DFT results

Compound	System	Functional	Remark	Result
substitutional Mg on one Al site 5.7 Å below the Al-terminated NiAl(100) surface	-	RPBE on rescaled rev-vdW-DF2 geometries	the same calculation in rev-vdW-DF2 missed its lab check on pure metals; the clean slab may be magnetic	substitution energy of Mg for Al relative to bulk Mg and bulk Al 0.89 eV
amorphous In-Ga-Zn oxide (In:Ga:Zn = 1:4:1)	O atom (bonded to 2 In and 1 Ga; 2.46 Å from the defect) at interstitial H (charge -1; as a hydroxyl; nearest metals Zn at 2.4 Å, Ga at 2.5 Å, Zn at 2.6 Å, Ga at 2.6 Å and In at 3.1 Å)	r2SCAN	such values missed their lab check; a learned potential made the glass; metals trap two of the electrons, and in HSE06 such forms are almost never as stable as charge +1; includes a lasting rearrangement of the glass	oxygen-17 quadrupolar coupling C_Q 5.08 MHz; asymmetry ηQ of the quadrupole coupling tensor 0.65